We ran HSE06 on r2SCAN geometries on an In atom (bonded to 5 O and 1 H; to 6 O without the defect; 2.36 Å from the defect) at an O vacancy holding two H (charge +2; as one H on metal and a hydroxyl; the missing O was bonded to 3 In and 1 Zn; nearest metals Zn at 1.8 Å, In at 2.1 Å, In at 2.4 Å, In at 2.4 Å and Ga at 3.8 Å) in amorphous multicomponent oxide with In, Ga and Zn cations in a mole ratio of 2:1:1 (remark: such values missed their lab check, which had only other elements; a learned potential made the glass) and found that its indium-115 quadrupolar coupling C_Q is 323 MHz.
When an In atom (bonded to 6 O; 3.94 Å from the defect) at an O vacancy holding one H (charge +1; as H on metal; the missing O was bonded to 1 In, 2 Ga and 1 Zn; nearest metals Zn at 2.0 Å, Ga at 2.2 Å, In at 2.3 Å, Zn at 3.3 Å and Ga at 3.4 Å) in am-InGaZnO4 is calculated with HSE06 on r2SCAN geometries (remark: such values missed their lab check, which had only other elements; a learned potential made the glass; includes a lasting rearrangement of the glass), the indium-115 quadrupolar coupling C_Q is -196 MHz.
When an In atom (bonded to 6 O; 3.48 Å from the defect) at interstitial H (charge -1; as a hydroxyl; nearest metals In at 2.5 Å, In at 2.6 Å, In at 2.6 Å, In at 2.7 Å and In at 3.0 Å) in non-crystalline In-Zn oxide of metal composition In:Zn = 5:1 is calculated with r2SCAN (remark: such values missed their lab check, which had only other elements; a learned potential made the glass; it may ionize in a larger cell; metals trap two of the electrons, and in HSE06 such forms are almost never as stable as charge +1; includes a lasting rearrangement of the glass), the indium-115 quadrupolar coupling C_Q is 277 MHz and the EFG asymmetry parameter η is 0.62.
When an In atom (bonded to 5 O; to 6 O without the defect; 3.79 Å from the defect) at an O vacancy (charge 0; the missing O was bonded to 2 In and 1 Ga; nearest metals In at 2.0 Å, In at 2.4 Å, Ga at 2.6 Å, Zn at 3.1 Å and In at 3.8 Å) in amorphous In-Ga-Zn oxide (In:Ga:Zn = 1:1:2) is calculated with LAK on r2SCAN geometries (remark: such values missed their lab check, which had only other elements; a learned potential made the glass), the indium-115 quadrupolar coupling C_Q is -136 MHz.